r2SCAN meta-GGA run on NbZrHfGeO8 (space group Pm, no. 6) finished: electronic density of states near the Fermi level (within about 0.4 eV) = 0.224 states/eV per atom
r²SCAN+D3(BJ) run on 1T-TiS2 (space group P-3m1, no. 164), aluminum incorporated on the titanium sublattice, 1/9 substitution finished: electronic density of states near the Fermi level (within about 0.4 eV) = 0.147 states/eV per atom
DFT-LDA run on LiFeP (space group P4/nmm), Cl substituting for P, 1 in 8 finished: electronic density of states near the Fermi level (within about 0.4 eV) = 0.419 states/eV per atom
DFT (PBEsol) run on PtRu11 (space group Pmm2, no. 25), iron incorporated on the ruthenium sublattice (site 1 of 7), Fe doping level: 4.55% finished: electronic density of states near the Fermi level (within about 0.4 eV) = 0.944 states/eV per atom, spin polarization around the Fermi energy = 2.35 %, largest atomic spin magnetic moment = 2.063 μB
DFT (PBE) run on NiLaBN (space group P4/nmm, no. 129) finished: electronic density of states near the Fermi level (within about 0.4 eV) = 0.428 states/eV per atom
r2SCAN meta-GGA run on ordered Ta0.75Nb0.25C (space group Cmmm, no. 65), molybdenum incorporated on the tantalum sublattice (site 2 of 2), 1/12 substitution finished: electronic density of states near the Fermi level (within about 0.4 eV) = 0.316 states/eV per atom
revPBE+D3(BJ) run on CuPt-ordered GaAs0.5Sb0.5 (space group R3m, no. 160), neutral vacancy on the antimony sublattice, 28 atoms/cell finished: electronic density of states near the Fermi level (within about 0.4 eV) = 0.141 states/eV per atom
DFT-LDA run on Au (space group Fm-3m), In substituting for Au, 12.5% In (remark: doubtful: the k-mesh, or the interpolation on it, may be too coarse) finished: electronic density of states near the Fermi level (within about 0.4 eV) = 0.297 states/eV per atom
DFT-LDA run on OsZrP (space group P31m, no. 157), sulfur incorporated on the phosphorus sublattice (next to 6 Os and 3 Zr), 1/9 substitution (remark: doubtful: the average over energy may be far from the value at the Fermi level itself, and can even change the other way) finished: electronic density of states near the Fermi level (within about 0.4 eV) = 0.470 states/eV per atom
LAK run on MoCoNiSi3 (space group R3m) (remark: doubtful: the average over energy may be far from the value at the Fermi level itself, and can even change the other way) finished: electronic density of states near the Fermi level (within about 0.4 eV) = 0.494 states/eV per atom
r²SCAN+rVV10 run on PtMg2Li (space group R-3m, no. 166), neutral magnesium-on-platinum antisite defect, 32-atom supercell at +2% (111) epitaxial strain finished: electronic density of states near the Fermi level (within about 0.4 eV) = 0.346 states/eV per atom
RPBE run on NiCoRu2 (space group Pmmm, no. 47) finished: electronic density of states near the Fermi level (within about 0.4 eV) = 1.304 states/eV per atom, spin polarization around the Fermi energy = -7.25 %, largest atomic spin magnetic moment = 1.010 μB